First-principles data

Within r2SCAN meta-GGA, W on Hf's site next to interstitial H in monoclinic HfO2 (P21/c) (net spin 2 μB at charge -1 and 1 μB at charge -2, in a metastable form at charge -1) (remark: such barriers missed their lab check, and real ones can be far lower) is found to have a classical barrier to electron trapping by the defect in charge state -1, from configuration-coordinate curves of 0.17 eV.